At the DFT-r2SCAN level, tetragonal Co<sub>5</sub>SiB<sub>2</sub>(310) surface [I4/mcm] shows a work function of 4.76 eV.

At the r2SCAN+rVV10 level, the (10-1) surface of SnTe5 [P2/m] shows a work function of 4.71 eV.

According to DFT-r2SCAN, monoclinic Y<sub>5</sub>Ta<sub>2</sub>O<sub>12</sub>(11-1) surface [C2/m] has a work function of 2.84 eV.

At the DFT-r2SCAN level, tetragonal Hf<sub>5</sub>TiC<sub>6</sub>(110) surface [P4/mmm] shows a work function of 4.18 eV.

According to DFT-r2SCAN, tetragonal FeGa<sub>2</sub>(112) surface [P4/mmm] has a work function of 3.85 eV.

According to DFT-r2SCAN, monoclinic Sc<sub>5</sub>Rh<sub>2</sub>(311) surface [C2/c] has a work function of 2.99 eV.

At the DFT-r2SCAN level, orthorhombic MoNiPd(011) surface [Pmmn] (no spin) shows a work function of 4.81 eV.

At the r2SCAN+rVV10 level, orthorhombic Cs<sub>2</sub>Co<sub>3</sub>Ga<sub>13</sub>(001) surface [Pmma] (no spin) shows a work function of 1.39 eV.

According to DFT-r2SCAN, tetragonal Ti<sub>3</sub>AlGeSi<sub>4</sub>(112) surface [I4<sub>1</sub>/amd] has a work function of 4.23 eV.

According to DFT-r2SCAN, the (310) surface of Fe2Pd5Pt2 [C2/m] has a work function of 4.99 eV.

At the DFT-r2SCAN level, orthorhombic ordered TiGe<sub>1.5</sub>Si<sub>0.5</sub>(001) surface [Pmma] shows a work function of 4.21 eV.

According to DFT-r2SCAN, orthorhombic CuMnS<sub>2</sub>(010) surface [Pna2<sub>1</sub>] has a work function of 5.85 eV.

According to r2SCAN+rVV10, tetragonal Ba<sub>4</sub>NbBi<sub>4</sub>(210) surface [P4<sub>2</sub>/nmc] has a work function of 2.34 eV.

At the DFT-r2SCAN level, the (11-21) surface of TiSn2 [P6222] shows a work function of 4.18 eV.

According to r2SCAN+rVV10, the (111) surface of Sr2NiBON [P4/nmm] (no spin) has a work function of 2.24 eV.

According to DFT-r2SCAN, orthorhombic SrNiIn<sub>4</sub>(130) surface [Cmcm] (no spin) has a work function of 3.99 eV.

According to DFT-r2SCAN, tetragonal HfZr<sub>2</sub>Si(120) surface [P4<sub>2</sub>/n] has a work function of 3.67 eV.

At the DFT-r2SCAN level, the (311) surface of Sc2WRu5B2 [P4/mbm] shows a work function of 4.27 eV.

According to DFT-r2SCAN, the (001) surface of HfHgAl [P2/m] has a work function of 4.30 eV.

According to DFT-r2SCAN, monoclinic Ni<sub>4</sub>B<sub>3</sub>(11-2) surface (no spin) has a work function of 4.95 eV.

According to DFT-r2SCAN, tetragonal Y<sub>5</sub>Ir<sub>4</sub>Ge<sub>10</sub>(201) surface [P4/mbm] has a work function of 4.24 eV.

At the DFT-r2SCAN level, the (001) surface of Li12Al13O26 [P-1] shows a work function of 4.01 eV.

At the DFT-r2SCAN level, tetragonal PtBe(102) surface [P4/mmm] shows a work function of 4.90 eV.

At the DFT-r2SCAN level, hexagonal ZrNbC<sub>2</sub>(10-10) surface [P6<sub>3</sub>/mmc] shows a work function of 3.56 eV.

According to DFT-r2SCAN, orthorhombic WAlSi(110) surface [Fdd2] has a work function of 4.48 eV.

At the DFT-r2SCAN level, rhombohedral GdRh<sub>3</sub>(0001) surface [R-3m] shows a work function of 2.90 eV.

According to r2SCAN+rVV10, the (130) surface of LiLa4Te5 [I4] has a work function of 2.98 eV.

According to DFT-PBEsol, monoclinic CoNiSi<sub>2</sub>(100) surface [P2<sub>1</sub>] (no spin) has a work function of 4.83 eV.

According to DFT-PBEsol, trigonal Au<sub>2</sub>Ti<sub>4</sub>N<sub>3</sub>(01-15) surface [P-3m1] has a work function of 3.78 eV.

At the DFT-r2SCAN level, orthorhombic Mg<sub>4</sub>TiPd<sub>5</sub>(010) surface [Cmmm] shows a work function of 4.14 eV.

At the DFT-r2SCAN level, tetragonal Gd<sub>2</sub>RhAg(103) surface [P4/mmm] shows a work function of 3.12 eV.

At the r2SCAN+rVV10 level, orthorhombic Tl<sub>5</sub>Cu<sub>4</sub>Sc<sub>10</sub>S<sub>20</sub>(110) surface [Cmcm] shows a work function of 4.86 eV.